First-principles data

Task: estimate the HSE result for electrons in dysprosium sesquioxide [Ia$\bar{3}$].
Answer: highest power factor normalised by the relaxation time at 300 K 2.8 ×10¹⁰ W/(m K² s), highest power factor normalised by the relaxation time at 600 K 7.6 ×10¹⁰ W/(m K² s) and highest power factor normalised by the relaxation time at 900 K 13 ×10¹⁰ W/(m K² s)

Q: What does HSE06 with spin–orbit coupling give for electrons in MgNb2O4 [Pbcm]?
A: The highest power factor normalised by the relaxation time at 300 K is 19 ×10¹⁰ W/(m K² s), the highest power factor normalised by the relaxation time at 600 K is 40 ×10¹⁰ W/(m K² s) and the highest power factor normalised by the relaxation time at 900 K is 55 ×10¹⁰ W/(m K² s).